DFT results

bixbyite indium oxide (Ia$\bar{3}$, cubic), complex formed by titanium substituting for indium and nitrogen substituting for oxygen, S = 1/2 center of charge +1 and roughly C1 symmetry, on the In site coordinated by 6 O at 2.19 Å on average | hybrid DFT (HSE06) (remark: this charge is never the stable one) | spin population summed over all In atoms 0.00 electrons | spin population summed over all N atoms 0.82 electrons | spin population summed over all O atoms 0.21 electrons | spin population summed over all Ti atoms -0.03 electrons